DFT results

BaYPd2 (space group Pmmn) was studied in r2SCAN meta-GGA, where its bulk modulus equals 29 GPa.